compound, case, theory, remark, reaction enthalpy at 298 K [eV]
reaction 1/2 [RuCl2(CO)3]2(g) + HCHO(g) → Ru(s) + 4 CO(g) + 2 HCl(g), -, ωB97M-V with measured sublimation enthalpies, this method missed its lab check, 1.77
the reaction MoO2Cl2(g) + H2(g) → Mo(s) + O2(g) + 2 HCl(g), -, ωB97M-V with measured sublimation enthalpies, this method missed its lab check, 3.74
reaction Rh(cod)Cp(g) + 13 HCOOH(g) → Rh(s) + 26 CO(g) + 43/2 H2(g), "cod: 1,5-cyclooctadiene", CCSD(T) with measured sublimation enthalpies, -, 18.47
reaction Ir(EtCp)(cod)(g) + 15 (CH3)2NNH2(g) → Ir(s) + 15 CH3NCH2(g) + 15 HCN(g) + 51/2 H2(g), "cod: 1,5-cyclooctadiene", ωB97M(2) with measured sublimation enthalpies, the same calculation in ωB97M-V missed its lab check, 21.01
reaction MoI4(g) + 3/2 Si2H6(g) → MoSi2(s) + SiI4(g) + 9/2 H2(g), -, ωB97M-V with measured sublimation enthalpies and rev-vdW-DF2's formation energy of the solid, this method missed its lab check, -4.85